Simulation summary

aqueous half-reaction [SnCl(H2O)5]³⁺ + 2 e⁻ ⇌ [SnCl(H2O)3]⁺ + 2 H2O / PBE0-D3(BJ)/SMD//B3LYP-D4 with 12 explicit outer waters (remark: the method's mean absolute error on like measurements is 0.19 V) / standard reduction potential vs SHE: 0.41 V
aqueous half-reaction [Cu(CH2N5)2(H2O)3] + e⁻ ⇌ [Cu(CH2N5)2]⁻ + 3 H2O, ligand, in any protonation state: 5-aminotetrazolate / ωB97M-V/SMD//B3LYP-D4 with 12 explicit outer waters (remark: the method's mean absolute error on like measurements is 0.19 V) / standard reduction potential vs SHE: 0.45 V
2-electron reduction of [Pd(OH)3(H2O)3]⁺ to [Pd(OH)3(H2O)]⁻ and 2 H2O in aqueous solution / r2SCAN-D4/SMD//B3LYP-D4 with 12 explicit outer waters (remark: the method's mean absolute error on like measurements is 0.30 V) / standard reduction potential vs SHE: 0.84 V
aqueous half-reaction [Fe(OH)3(H2O)3] + H⁺ + e⁻ ⇌ [Fe(OH)2(H2O)3] + H2O / r2SCAN-D4/SMD//B3LYP-D4 with no outer waters (remark: the same calculation in ωB97M-V/SMD missed its lab check; the method's mean absolute error on like measurements is 0.26 V) / standard reduction potential vs SHE: 0.06 V
aqueous half-reaction [Ir(OH)5(H2O)]⁻ + H⁺ + e⁻ ⇌ [Ir(OH)4(H2O)2]⁻ / ωB97M-V/SMD//B3LYP-D4 with no outer waters (remark: this method missed its lab check; the method's mean absolute error on like measurements is 0.49 V) / standard reduction potential vs SHE: 0.42 V
aqueous half-reaction [MoOF3(HF)(H2O)] + H⁺ + e⁻ ⇌ [MoF4(H2O)2] / r2SCAN-D4/SMD//B3LYP-D4 with no outer waters (remark: the same calculation in ωB97M-V/SMD missed its lab check; the method's mean absolute error on like measurements is 0.26 V; a structure keeps a stray imaginary mode) / standard reduction potential vs SHE: 0.02 V
the aqueous half-reaction [Fe(OH)4]⁻ + e⁻ ⇌ [Fe(OH)4]²⁻ / ωB97M-V/SMD//B3LYP-D4 with 12 explicit outer waters (remark: the method's mean absolute error on like measurements is 0.19 V) / standard reduction potential vs SHE: -0.38 V
the aqueous half-reaction [Fe(NH2OH)(H2O)5]³⁺ + e⁻ ⇌ [Fe(NH2OH)(H2O)5]²⁺, ligand, in any protonation state: hydroxylamine / LC-ωPBE-D3(BJ)/SMD//B3LYP-D4 with no outer waters and a literature proton hydration energy (remark: the same calculation in ωB97M-V/SMD missed its lab check; the method's mean absolute error on like measurements is 0.44 V) / standard reduction potential vs SHE: 1.54 V
the aqueous half-reaction [Ge(OH)4] + 2 H⁺ + 2 e⁻ ⇌ [Ge(OH)2(H2O)] + H2O / ωB97M-V/SMD//B3LYP-D4 with no outer waters (remark: this method missed its lab check; the method's mean absolute error on like measurements is 0.49 V) / standard reduction potential vs SHE: -0.28 V
the aqueous half-reaction [Co(OH)(H2O)5]²⁺ + e⁻ ⇌ [Co(OH)(H2O)5]⁺ / ωB97M-V/C-PCM//B3LYP-D4 with no outer waters and a literature proton hydration energy (remark: the same calculation in ωB97M-V/SMD missed its lab check) / standard reduction potential vs SHE: 2.28 V
aqueous half-reaction [CrCl2(H2O)4]⁺ + e⁻ ⇌ [CrCl2(H2O)3] + H2O / r2SCAN-D4/SMD//B3LYP-D4 with no outer waters and a literature proton hydration energy (remark: the same calculation in ωB97M-V/SMD missed its lab check; the method's mean absolute error on like measurements is 0.26 V) / standard reduction potential vs SHE: -0.46 V
aqueous half-reaction [Ir(OH)5(H2O)]⁻ + e⁻ ⇌ [Ir(OH)5(H2O)]²⁻ / PBE0-D3(BJ)/SMD//B3LYP-D4 with 12 explicit outer waters (remark: the method's mean absolute error on like measurements is 0.19 V) / standard reduction potential vs SHE: 0.05 V
aqueous half-reaction [MnO3(OH)] + H⁺ + e⁻ ⇌ [MnO2(OH)2] / ωB97M-V/SMD//B3LYP-D4 with no outer waters (remark: this method missed its lab check; the method's mean absolute error on like measurements is 0.49 V) / standard reduction potential vs SHE: 2.03 V
the aqueous half-reaction [V(H2O)6]³⁺ + e⁻ ⇌ [V(H2O)6]²⁺ / ωB97M-V/SMD//B3LYP-D4 with no outer waters and a literature proton hydration energy (remark: this method missed its lab check; the method's mean absolute error on like measurements is 0.49 V) / standard reduction potential vs SHE: 0.74 V
aqueous half-reaction [RuO2(H2O)4]²⁺ + 2 e⁻ ⇌ [Ru(OH)4(H2O)2] / r2SCAN-D4/SMD//B3LYP-D4 with no outer waters and a literature proton hydration energy (remark: the same calculation in ωB97M-V/SMD missed its lab check; the method's mean absolute error on like measurements is 0.26 V) / standard reduction potential vs SHE: 1.24 V
aqueous half-reaction [Au(H2O)4]³⁺ + 2 e⁻ ⇌ [Au(H2O)2]⁺ + 2 H2O / ωB97M-V/SMD//B3LYP-D4 with 12 explicit outer waters plus a DLPNO-CCSD(T) correction found without them (remark: the method's mean absolute error on like measurements is 0.09 V) / standard reduction potential vs SHE: 1.51 V
the aqueous half-reaction [MoOF2(OH)3]²⁻ + H⁺ + e⁻ ⇌ [MoF2(OH)4]²⁻ / ωB97M-V/SMD//B3LYP-D4 with 12 explicit outer waters (remark: the method's mean absolute error on like measurements is 0.19 V) / standard reduction potential vs SHE: -0.31 V
aqueous half-reaction [MoO3F(H2O)2]⁻ + H⁺ + e⁻ ⇌ [MoOF(OH)3]⁻ + H2O / ωB97M-V/SMD//B3LYP-D4 with 12 explicit outer waters (remark: the method's mean absolute error on like measurements is 0.19 V) / standard reduction potential vs SHE: 0.17 V
aqueous half-reaction [Au(OH)(H2O)3]²⁺ + 2 e⁻ ⇌ [Au(OH)(H2O)] + 2 H2O / PBE0-D3(BJ)/SMD//B3LYP-D4 with no outer waters and a literature proton hydration energy (remark: the same calculation in ωB97M-V/SMD missed its lab check; the method's mean absolute error on like measurements is 0.38 V) / standard reduction potential vs SHE: 1.64 V
aqueous half-reaction [VO2(H2O)4]⁺ + e⁻ ⇌ [VO(OH)2(H2O)2] + H2O / ωB97M-V/SMD//B3LYP-D4 with 12 explicit outer waters (remark: the method's mean absolute error on like measurements is 0.19 V) / standard reduction potential vs SHE: 0.86 V
the aqueous half-reaction [Cu(H2NSO3)(H2O)5]⁺ + e⁻ ⇌ [Cu(H2NSO3)(H2O)3] + 2 H2O, ligand, in any protonation state: sulfamate / r2SCAN-D4/SMD//B3LYP-D4 with 12 explicit outer waters (remark: the method's mean absolute error on like measurements is 0.30 V) / standard reduction potential vs SHE: 0.14 V
aqueous half-reaction [MoO2Cl(OH)(H2O)2] + H⁺ + e⁻ ⇌ [MoOCl(OH)2(H2O)2] / r2SCAN-D4/SMD//B3LYP-D4 with no outer waters (remark: the same calculation in ωB97M-V/SMD missed its lab check; the method's mean absolute error on like measurements is 0.26 V) / standard reduction potential vs SHE: -0.04 V
the aqueous half-reaction [RuO4]⁻ + H2O + e⁻ ⇌ [RuO3(OH)2]²⁻ / ωB97M-V/SMD//B3LYP-D4 with no outer waters and a literature proton hydration energy (remark: this method missed its lab check; the method's mean absolute error on like measurements is 0.49 V) / standard reduction potential vs SHE: 0.64 V
aqueous half-reaction [WO(OH)2(H2O)3]²⁺ + e⁻ ⇌ [WO(OH)2(H2O)3]⁺ / r2SCAN-D4/SMD//B3LYP-D4 with no outer waters and a literature proton hydration energy (remark: the same calculation in ωB97M-V/SMD missed its lab check; the method's mean absolute error on like measurements is 0.26 V) / standard reduction potential vs SHE: 0.18 V
aqueous half-reaction [Cu(C3H4N2)(H2O)5]²⁺ + e⁻ ⇌ [Cu(C3H4N2)(H2O)3]⁺ + 2 H2O, ligand, in any protonation state: pyrazole / LC-ωPBE-D3(BJ)/SMD//B3LYP-D4 with no outer waters and a literature proton hydration energy (remark: the same calculation in ωB97M-V/SMD missed its lab check; the method's mean absolute error on like measurements is 0.44 V) / standard reduction potential vs SHE: 0.82 V
aqueous half-reaction [CuO(H2O)4]⁺ + e⁻ ⇌ [Cu(OH)2(H2O)3] / PBE0-D3(BJ)/SMD//B3LYP-D4 with no outer waters and a literature proton hydration energy (remark: the same calculation in ωB97M-V/SMD missed its lab check; the method's mean absolute error on like measurements is 0.38 V) / standard reduction potential vs SHE: 1.76 V
the aqueous half-reaction [Ce(C2H4O2)(OH)(H2O)7]³⁺ + e⁻ ⇌ [Ce(C2H3O2)(H2O)7]²⁺ + H2O, ligand, in any protonation state: acetate / r2SCAN-D4/SMD//B3LYP-D4 with 12 explicit outer waters (remark: the method's mean absolute error on like measurements is 0.30 V; Ce's f orbital was held fixed, which can move it by several kJ/mol) / standard reduction potential vs SHE: 1.01 V
aqueous half-reaction [Sb(OH)4(H2O)2]⁺ + 2 H⁺ + 2 e⁻ ⇌ [Sb(OH)2(H2O)2]⁺ + 2 H2O / ωB97M-V/SMD//B3LYP-D4 with no outer waters (remark: this method missed its lab check; the method's mean absolute error on like measurements is 0.49 V) / standard reduction potential vs SHE: 0.86 V
aqueous half-reaction [Te(OH)6] + 2 H⁺ + 2 e⁻ ⇌ [TeO(OH)2(H2O)] + 2 H2O / PBE0-D3(BJ)/SMD//B3LYP-D4 with no outer waters (remark: the same calculation in ωB97M-V/SMD missed its lab check; the method's mean absolute error on like measurements is 0.38 V) / standard reduction potential vs SHE: 1.01 V
aqueous half-reaction [CrO2F4]²⁻ + 3 H⁺ + 3 e⁻ ⇌ [CrF4(OH)(H2O)]²⁻ / ωB97M-V/SMD//B3LYP-D4 with no outer waters (remark: this method missed its lab check; the method's mean absolute error on like measurements is 0.49 V) / standard reduction potential vs SHE: 1.92 V
aqueous half-reaction [WO(OH)2(H2O)3]⁺ + e⁻ ⇌ [W(OH)4(H2O)2] / ωB97M-V/SMD//B3LYP-D4 with 12 explicit outer waters (remark: the method's mean absolute error on like measurements is 0.19 V) / standard reduction potential vs SHE: -0.97 V
aqueous half-reaction [RuO2(OH)(H2O)2]⁺ + H2O + 2 e⁻ ⇌ [Ru(OH)5(H2O)]⁻ / r2SCAN-D4/SMD//B3LYP-D4 with 12 explicit outer waters (remark: the method's mean absolute error on like measurements is 0.30 V; a closed shell was kept, though an open one is lower) / standard reduction potential vs SHE: 0.75 V